Simulation summary

tetragonal SrZrPt2 intermetallic (P4/mmm, tetragonal) by r²SCAN → field gradient Vzz (Pt) -15.4 ×10²¹ V/m², field gradient's asymmetry (Pt) 0.00
BaSr3Au2 (C2/m) by r²SCAN → field gradient Vzz (Ba) -4.22 ×10²¹ V/m², field gradient's asymmetry (Ba) 0.89, quadrupole coupling size (Ba) 24.1 MHz, highest NQR line (Ba) 13.5 MHz
cubic Ca12AuZn6 intermetallic (Im-3, cubic) by r²SCAN → field gradient Vzz (Ca) 1.47 ×10²¹ V/m², field gradient's asymmetry (Ca) 0.52, quadrupole coupling size (Ca) 1.45 MHz, highest NQR line (Ca) 0.303 MHz, field gradient Vzz (Zn) 3.54 ×10²¹ V/m², field gradient's asymmetry (Zn) 0.99
tetragonal CaPdAu2 intermetallic (P4/mmm, tetragonal) by r²SCAN → field gradient Vzz (Au) -16.2 ×10²¹ V/m², field gradient's asymmetry (Au) 0.27, quadrupole coupling size (Au) 214 MHz, highest NQR line (Au) 108 MHz